First-principles data

At the r²SCAN with independent particles and r²SCAN's gap, at long wavelengths level, Sr2AsI (R-3m) (gap: own, wavelength: 450, thickness: 500) shows an index of refraction n(λ → ∞) at the independent-particle level of 2.39 and a static birefringence Δn (IPA) of 0.013.
According to r²SCAN+U+rVV10 with independent particles and HSE06's gap, at long wavelengths, TiOI (Pmmn) (gap: HSE06, wavelength: 589, thickness: 500) has an index of refraction n(λ → ∞) at the independent-particle level of 2.24 and a static birefringence Δn (IPA) of 0.117.
Experiment gives FeO (cubic, Fm-3m) a refractive index of 2.32 (at 589 nm, 298 K). At the r²SCAN+U with independent particles and HSE06's gap, at long wavelengths level, FeO (C2/m) (gap: HSE06, wavelength: 589, thickness: 500) shows an index of refraction n(λ → ∞) at the independent-particle level of 1.79 and a static birefringence Δn (IPA) of 0.102.
According to r²SCAN+rVV10 with independent particles and HSE06's gap, at long wavelengths, La3Cu3Sb4 (I-43d) (gap: HSE06, wavelength: 589, thickness: 500) has an index of refraction n(λ → ∞) at the independent-particle level of 4.54 and a static birefringence Δn (IPA) of 0.000.
According to r²SCAN with independent particles and r²SCAN's gap, at long wavelengths, SrCu2O3 (Cmmm) (gap: own, wavelength: 589, thickness: 500) has an index of refraction n(λ → ∞) at the independent-particle level of 2.97 and a static birefringence Δn (IPA) of 1.867.
At the r²SCAN+rVV10 with independent particles and HSE06's gap, at long wavelengths level, CsNbI6 (C2/c) (gap: HSE06, wavelength: 589, thickness: 500) shows an index of refraction n(λ → ∞) at the independent-particle level of 2.86 and a static birefringence Δn (IPA) of 0.242.
At the r²SCAN+rVV10 with independent particles and HSE06's gap, at long wavelengths level, Sn2Ge5Te2I10 (P-3m1) (gap: HSE06, wavelength: 589, thickness: 500) shows an index of refraction n(λ → ∞) at the independent-particle level of 3.19 and a static birefringence Δn (IPA) of 0.313.
At the r²SCAN with independent particles and HSE06's gap, at long wavelengths level, MgIn2SiP4 (Pmn21) (gap: HSE06, wavelength: 589, thickness: 500) shows an index of refraction n(λ → ∞) at the independent-particle level of 2.87 and a static birefringence Δn (IPA) of 0.059.
At the r²SCAN+D4 with independent particles and HSE06's gap, at long wavelengths level, P4S5 (P21/m) (gap: HSE06, wavelength: 589, thickness: 500) shows an index of refraction n(λ → ∞) at the independent-particle level of 2.45 and a static birefringence Δn (IPA) of 0.213.
At the r²SCAN+rVV10 with independent particles and HSE06's gap, at long wavelengths level, vacancy-ordered double perovskite Rb2HfBr6 (Fm-3m) (gap: HSE06, wavelength: 589, thickness: 500) shows an index of refraction n(λ → ∞) at the independent-particle level of 1.88 and a static birefringence Δn (IPA) of 0.000.
According to r²SCAN+rVV10 with independent particles and HSE06's gap, at long wavelengths, beta-Ag2HgI4 (gap: HSE06, wavelength: 450, thickness: 500) has an index of refraction n(λ → ∞) at the independent-particle level of 2.28 and a static birefringence Δn (IPA) of 0.008.
According to r²SCAN+rVV10 with independent particles and G0W0's gap, at long wavelengths, K3P (P63/mmc) (gap: G0W0, wavelength: 589, thickness: 500) has an index of refraction n(λ → ∞) at the independent-particle level of 2.38 and a static birefringence Δn (IPA) of 0.154.